- In4PAs3 on AlIn3As4 at +0.5% strain, cation first, with Ge–Ge pairs: LDA (remark: positive if it keeps its carrier in the second material) valence band offset 0.228 eV, conduction band offset -0.519 eV